DFT results

Calculations on the reaction Al* + 3 F* + 3 H(Me2amd)(g) → Al vacancy + Al(Me2amd)3(g) + 3 HF(g) (Me2amd = N,N'-dimethylacetamidinate) at a top Al atom (originally bonded to 2 O and 2 F) on amorphous Al2O3 with 7.2 F per nm² (1.11 nm² cell) with HSE06-D3(BJ)//r²SCAN+rVV10 (remark: r2SCAN+rVV10 missed its lab check on which materials etch; one patch of a glass that a learned potential made; the surface is metastable, as it has a lower form) yield an overall reaction energy per atom removed of 3.94 eV.